First-principles data

Compound, Functional, Remark, Migration barrier (along [1-10]) [eV], Migration barrier (along [22-1]) [eV], Migration barrier in the easiest direction minus the bulk's [eV], "Migration barrier in the easiest direction minus the bulk's, plus the segregation energy [eV]"
diffusion of the interstitial H along the (114)[1-10] symmetric tilt grain boundary in C11b WSi2, DFT (r2SCAN), not checked against measurements, 0.66, 1.09, 0.35, -0.68